First-principles data

La<sub>6</sub>Ge<sub>2</sub>I<sub>3</sub>Br<sub>4</sub> [C2/m] by r2SCAN+rVV10, from the Fermi surface => mean free-carrier plasma frequency ω<sub>pl</sub> 1.70 eV
BiSbO<sub>3</sub> [P2<sub>1</sub>/c] by r2SCAN meta-GGA => heat of formation -1.36 eV/atom
Ca<sub>2</sub>WO<sub>5</sub> [P2<sub>1</sub>/c] by r2SCAN meta-GGA => heat of formation -2.96 eV/atom
SbI [Pnma] by vdW-DF-cx => heat of formation -0.10 eV/atom
Pd<sub>2</sub>B [P-3m1], wavelength: 633, thickness: 10 by DFT (PBEsol) => minimum principal-axis plasma energy ħω_p,min 6.45 eV, R(633 nm) 50 %, Q<sub>LSP</sub> (−ε′/ε″) at 633 nm 0.11, CIE L* 75, a* (+ red, − green) -1, CIELAB yellow-blue coordinate b* 5
Zn<sub>2</sub>P<sub>2</sub>Se<sub>6</sub> [C2/m] by vdW-DF3-opt2 => ρ<sub>calc</sub> 4.84 g/cm3, energy relative to competing phases 17 meV atom⁻¹
K<sub>2</sub>Cu<sub>3</sub>S<sub>3</sub> [P6<sub>3</sub>/mcm] by r2SCAN+rVV10 => volume 23.2 Å³ per atom
ThNiAsN [P4/nmm] by r2SCAN+rVV10 => minimum principal-axis plasma energy ħω_p,min 0.75 eV, integrated solar absorptance A<sub>sol</sub> of an optically flat surface 59 %, Q<sub>LSP</sub> (−ε′/ε″) at 633 nm 0.00, R(633 nm) 36 %
Y2ScSi2 [P4/mbm] by r2SCAN meta-GGA => ρ<sub>calc</sub> 4.15 g/cm3, energy relative to competing phases -3 meV atom⁻¹, energy of cohesion 5.15 eV/atom, DOS at E<sub>F</sub> 0.54 per eV per atom
Hf<sub>2</sub>BeSi [Pmn2<sub>1</sub>] by r2SCAN meta-GGA => volume 16.2 Å³ per atom
scheelite-type CsTcO4 [I41/a] by r2SCAN meta-GGA => volume 21.3 Å³ per atom
ScCuSn [P6<sub>3</sub>mc] by DFT (PBE) => ρ<sub>calc</sub> 6.48 g/cm3, energy relative to competing phases -105 meV atom⁻¹, energy of cohesion 4.15 eV/atom, DOS at E<sub>F</sub> 0.18 per eV per atom
Pb4AlSb3O13 [R3m] by DD-r2SCANH with spin-orbit coupling => computed E<sub>g</sub> 2.69 eV
CuScTeSe [P2<sub>1</sub>/m] by HSE06 hybrid DFT => volume 24.8 Å³ per atom
Ba<sub>2</sub>LuSbO<sub>6</sub> [Fm-3m] by r2SCAN meta-GGA (remark: without LO-TO splitting) => highest Γ-point phonon frequency 757 cm^-1
AcRhC [P4<sub>2</sub>/mmc] by DFT (PBEsol) => volume 19.8 Å³ per atom